Calculated properties

(110) Ca2Ge7O16 surface [#117], terminated by 4 O, with 2 Ge beneath, from the bulk band edges | r²SCAN | electron affinity: 4.44 eV
(100) Cr2P5O16 surface [#13], terminated by a half layer of O, with a half layer of O and O beneath | r²SCAN | calculated gap at face: 0.14 eV
AlCrTaO6 [P42nm] | r²SCAN | formation energy: -2.81 eV per atom
MgZnSe2 [Cm], (11-3) surface, ending in MgZnSe2 over MgZnSe2 | r2SCAN+rVV10 | mean surface energy: 0.58 J/m² | mean tensile surface stress averaged over directions: 0.2 N/m
(001) ZnMg2N2 surface [#139], Mg-terminated, with N beneath, from the bulk band edges | HSE | electron affinity: 2.14 eV
monoclinic HfO2 [#14], S_O–N_i center | HSE (remark: S_O–N_i(+1) can rearrange into a lower defect; S_O–N_i(0) can rearrange into a lower defect; S_O–N_i can rearrange into a lower defect; a level of S_O–N_i may be missing) | metastable transition level above valence band (+1/0): 3.32 eV | metastable transition level below conduction band (+1/0): 2.37 eV
(20-1) DyLiP4O12 surface [#15], O-terminated, with O and P beneath | r²SCAN (remark: 4f levels left out) | filled surface states above valence top: 1.52 eV | empty surface states below conduction bottom: 0.11 eV | tensile surface stress averaged over directions: 0.5 N/m
Ca4SiN4 [P21/c], Cr on Ca's site, site 4e at 0.05 0.08 0.38 | HSE (remark: further charges may be stable) | transition level above valence band (+3/+2): 0.10 eV | transition level below conduction band (+3/+2): 2.36 eV | transition level above valence band (+2/+1): 0.75 eV | transition level below conduction band (+2/+1): 1.71 eV | transition level above valence band (+1/0): 1.28 eV | transition level below conduction band (+1/0): 1.18 eV
AlPSe3S [P1], (021) surface, ending in SeS over AlP, from the bulk band edges | HSE | ionization potential: 7.21 eV
(0001) Ir2SrP2 surface [#154], P-terminated, with SrIr beneath, from the bulk band edges | r²SCAN | ionization potential: 3.67 eV
(100) ordered NiGe0.25Si0.75 surface [#11], terminated by a half layer of Ni, with 2 Si beneath | r²SCAN | surface energy: 2.29 J/m²
Ag0.5Hf0.5 [P63/mmc], random alloy | r²SCAN | mean nearest neighbour distances (Ag–Ag): 2.99 Å | mean nearest neighbour distances (Ag–Hf): 3.03 Å | mean nearest neighbour distances (Hf–Hf): 3.06 Å
MgSr2BaSi2O8 [#164], La_Sr center | r2SCAN with HSE06 band edges (remark: further charges may be stable) | unpaired electrons (charge +1): 0.00 | unpaired electrons (charge 0): 1
(101) InBiTe surface [#62], Te-terminated, with InTe beneath | r2SCAN+rVV10 | outer atoms move out from slab middle (Te): 0.13 Å
(10-10) Be5Zr surface [#191], ZrBe-terminated, with Be beneath | r²SCAN | work function: 4.07 eV
RhSr4O6 [#167], Vac_Sr^0 center, under Sr-rich growth conditions, 6a site at x = 0, y = 0, z = 0.25 | r²SCAN | formation energy: 5.89 eV
Hf2Ta2C3 [C2/m], (20-1) surface, ending in Hf over C | r²SCAN | surface energy: 3.11 J/m²
AgZnInTe3 [Cm], Fe on Zn's site, in the growth that favours it most | r2SCAN+rVV10 with HSE06 band edges | formation energy with Fermi level at valence band top (charge +1): 0.46 eV | formation energy with Fermi level at valence band top (charge 0): 0.41 eV | formation energy with Fermi level at valence band top (charge -1): 1.30 eV
Ga2Tb [#191], interstitial Ga (Ga_i) diffusion, path: the easiest that leads in all three directions | r2SCAN on a learned potential's paths | migration barrier in all three directions: 0.94 eV
monoclinic Ga2O3, Mg_i center, growth conditions giving the lowest defect formation energy | r2SCAN with HSE06 band edges (remark: further charges may be stable) | formation energy with Fermi level in mid gap: 0.83 eV
SrZnSb0.767As0.233F [#129], statistically disordered mixed crystal | r²SCAN | formation energy: -2.01 eV per atom
Bi2Si3O9 [#176], Sm_Bi center | r2SCAN with HSE06 band edges (remark: 4f levels left out) | transition level above valence band (+1/0): 0.51 eV | transition level below conduction band (+1/0): 4.58 eV
(110) antifluorite Sr2Si surface, terminated by a half layer of Sr2Si, with Sr2Si beneath, from the bulk band edges | HSE | ionization potential: 3.19 eV
(10-10) Cr2CaBaO8 surface [#164], terminated by O (out of CrO2), with CrO (out of CrO2) and 2 O beneath, from the bulk band edges | HSE | ionization potential: 9.48 eV
RuMo2S4 [P-1], (100) surface, ending in S over MoS | r²SCAN | tensile surface stress averaged over directions: 0.1 N/m
C11H16Cl3N5Pd [P-1], S on Cl's site, site 2i at 0.05 0.89 0.79 | r2SCAN+rVV10 with HSE06 band edges | zero phonon line (hole capture at charge -1): 2.22 eV | relaxation energy (hole capture at charge -1): 0.30 eV | mean phonon energy (hole capture at charge -1): 92 meV | classical barrier to nonradiative capture (hole capture at charge -1): 3.05 eV | emission peak if radiative (hole capture at charge -1): 1.92 eV | emission width at 300 K (hole capture at charge -1): 0.40 eV
Mo4ThRb4O16 [#15], Vac_Rb center, frac. coords [0.23, 0.25, 0.65], Wyckoff symbol 8f | HSE | transition level above valence band (+1/-1): 1.05 eV | transition level below conduction band (+1/-1): 4.10 eV
olivine-type Ca2SiSe4, Vac_Ca center, 4c lattice site at (0.23, 0.25, 0.48) in reduced coordinates | HSE | transition level above valence band (0/-1): 1.02 eV | transition level below conduction band (0/-1): 2.44 eV | transition level above valence band (-1/-2): 1.14 eV | transition level below conduction band (-1/-2): 2.32 eV
(10-11) BiY2Sb surface [#166], terminated by a half layer of Bi, with Y beneath | r2SCAN+rVV10 | work function: 4.49 eV
(110) Al5AgS8 surface [#216], terminated by S (out of AlS2), with AlS (out of AlS2) and AgAl3S4 beneath, from the bulk band edges | HSE | electron affinity: 3.85 eV
(110) CoZnSr3O6 surface [#15], O-terminated, with SrZn, O, Sr and O beneath, from the bulk band edges | r2SCAN+U | ionization potential: 4.50 eV
β-Si3N4 [#176], Al_Si–C_Si center | HSE (remark: C_Si(-4) can rearrange into a lower defect; some electrons of C_Si(-4) may be the host's own; C_Si(-4) may not be converged) | binding energy (positive if they attract) (Fermi level at the conduction band's bottom): -1.35 eV